Simulation summary

According to DFT-r2SCAN, RbIn<sub>3</sub>Cr<sub>2</sub>O<sub>8</sub>(OH)<sub>6</sub> (R-3m) has a root mean square atomic displacement (Rb, ∥ c, 298 K) of 0.098 angstrom, a 298 K rms displacement ⟨u_⊥c²⟩^(1/2) of rubidium atoms of 0.143 angstrom, a root mean square atomic displacement (In, ∥ c, 298 K) of 0.105 angstrom, a 298 K rms displacement ⟨u_⊥c²⟩^(1/2) of indium atoms of 0.085 angstrom, a root mean square atomic displacement (Cr, ∥ c, 298 K) of 0.084 angstrom and a 298 K rms displacement ⟨u_⊥c²⟩^(1/2) of chromium atoms of 0.102 angstrom.
According to r2SCAN+rVV10, Ag<sub>2</sub>(NH<sub>3</sub>)<sub>4</sub>SO<sub>4</sub> (P-42<sub>1</sub>c) has a root mean square atomic displacement (Ag, ∥ c, 298 K) of 0.150 angstrom, a 298 K rms displacement ⟨u_⊥c²⟩^(1/2) of silver atoms of 0.171 angstrom, a root mean square atomic displacement (O, ∥ c, 298 K) of 0.170 angstrom, a 298 K rms displacement ⟨u_⊥c²⟩^(1/2) of oxygen atoms of 0.178 angstrom, a root mean square atomic displacement (N, ∥ c, 298 K) of 0.152 angstrom and a 298 K rms displacement ⟨u_⊥c²⟩^(1/2) of nitrogen atoms of 0.166 angstrom.
At the DFT-r2SCAN level, gamma-manganese tetraphosphide shows an rms displacement of Mn along the a axis at 298 K of 0.050 angstrom, a square root of the b-axis mean-square displacement of Mn at 298 K of 0.048 angstrom, a root mean square atomic displacement (Mn, ∥ c, 298 K) of 0.051 angstrom, an rms displacement of P along the a axis at 298 K of 0.057 angstrom, a square root of the b-axis mean-square displacement of P at 298 K of 0.059 angstrom and a root mean square atomic displacement (P, ∥ c, 298 K) of 0.061 angstrom.
At the r2SCAN+rVV10 level, La4N2Te3 (C2/m) shows an rms displacement of La along the a axis at 298 K of 0.095 angstrom, a square root of the b-axis mean-square displacement of La at 298 K of 0.092 angstrom, a root mean square atomic displacement (La, ∥ c, 298 K) of 0.092 angstrom, an rms displacement of N along the a axis at 298 K of 0.100 angstrom, a square root of the b-axis mean-square displacement of N at 298 K of 0.098 angstrom and a root mean square atomic displacement (N, ∥ c, 298 K) of 0.093 angstrom.
According to r2SCAN+U+rVV10, TlFeBr<sub>3</sub> (Pnma) has an rms displacement of Tl along the a axis at 298 K of 0.183 angstrom, a square root of the b-axis mean-square displacement of Tl at 298 K of 0.156 angstrom, a root mean square atomic displacement (Tl, ∥ c, 298 K) of 0.162 angstrom, an rms displacement of Fe along the a axis at 298 K of 0.132 angstrom, a square root of the b-axis mean-square displacement of Fe at 298 K of 0.116 angstrom and a root mean square atomic displacement (Fe, ∥ c, 298 K) of 0.129 angstrom.
At the r2SCAN+U level, RbFe2F6 (Pnma) shows an rms displacement of Rb along the a axis at 298 K of 0.168 angstrom, a square root of the b-axis mean-square displacement of Rb at 298 K of 0.179 angstrom, a root mean square atomic displacement (Rb, ∥ c, 298 K) of 0.144 angstrom, an rms displacement of Fe along the a axis at 298 K of 0.099 angstrom, a square root of the b-axis mean-square displacement of Fe at 298 K of 0.089 angstrom and a root mean square atomic displacement (Fe, ∥ c, 298 K) of 0.092 angstrom.
At the r2SCAN+U level, V<sub>2</sub>Si<sub>4</sub>O<sub>11</sub> (P-1) shows an rms displacement of V along the a axis at 298 K of 0.074 angstrom, a square root of the b-axis mean-square displacement of V at 298 K of 0.073 angstrom, a root mean square atomic displacement (V, ∥ c, 298 K) of 0.062 angstrom, an rms displacement of Si along the a axis at 298 K of 0.065 angstrom, a square root of the b-axis mean-square displacement of Si at 298 K of 0.072 angstrom and a root mean square atomic displacement (Si, ∥ c, 298 K) of 0.068 angstrom.
At the DFT-r2SCAN level, La<sub>2</sub>Cu<sub>2</sub>O<sub>2</sub>SeS (P4mm) shows a root mean square atomic displacement (Se, ∥ c, 298 K) of 0.099 angstrom, a 298 K rms displacement ⟨u_⊥c²⟩^(1/2) of selenium atoms of 0.094 angstrom, a root mean square atomic displacement (S, ∥ c, 298 K) of 0.098 angstrom and a 298 K rms displacement ⟨u_⊥c²⟩^(1/2) of sulfur atoms of 0.102 angstrom.